* FeScSi2O7 (C2), element: O: r2SCAN+U surface oxygen vacancy formation energy 4.49 eV
* CoVO4 (Cmcm), element: O: DFT (r2SCAN) surface oxygen vacancy formation energy -2.31 eV
* orthorhombic Li₂NiO₃ (Fddd), element: O: r2SCAN+U surface oxygen vacancy formation energy 0.45 eV
* orthorhombic Gd₂Mo₃O₁₂ (Pba2): DFT (r2SCAN) surface oxygen vacancy formation energy 4.34 eV
* orthorhombic In₂VO₅ (Pna2₁): r2SCAN+U surface oxygen vacancy formation energy 3.51 eV
* orthorhombic CaMnAlO₄ (Pnma), element: O, face: (1 0 0): DFT (r2SCAN) surface oxygen vacancy formation energy 3.20 eV
* orthorhombic WTeO₆ (Imma), element: O: r2SCAN+U surface oxygen vacancy formation energy -1.21 eV
* monoclinic MoSb₂O₈ (P2₁), element: O, face: (0 0 1): DFT (r2SCAN) surface oxygen vacancy formation energy -0.59 eV
* LiSr6La2V3O16 (C2/m): r2SCAN+U surface oxygen vacancy formation energy 3.99 eV
* tetragonal La₂NiO₄ (P4₂/ncm), element: O: r2SCAN+U surface oxygen vacancy formation energy 5.09 eV
* tetragonal VSiO(PO₄)₂ (P4/ncc): r2SCAN+U surface oxygen vacancy formation energy 2.39 eV
* monoclinic Li₂FeO₃ (C2/m), element: O: r2SCAN+U surface oxygen vacancy formation energy 1.68 eV
* monoclinic Sr₂CoMnSi₂O₁₀ (P2₁/c): DFT (r2SCAN) surface oxygen vacancy formation energy 0.54 eV
* monoclinic NiV₂O₆ (C2/m), element: O, face: (1 0 -1): r2SCAN+U surface oxygen vacancy formation energy 2.58 eV
* tetragonal Sr₂NiSbO₆ (I4/m), element: O, face: (0 0 1): DFT (r2SCAN) surface oxygen vacancy formation energy 1.29 eV
* monoclinic Sr₈MgV₃O₁₆ (C2/m), element: O: r2SCAN+U surface oxygen vacancy formation energy 3.52 eV